Computed values

crystal  symmetry  system  method  calculated smallest direct gap [eV]
rhombohedral tetraaluminium tricarbide  -  under an applied pressure of 2 GPa  LDA  2.100
antifluorite dilithium sulfide  Fm-3m, cubic  (111) in-plane biaxial strain of +1.2%  PBE  4.235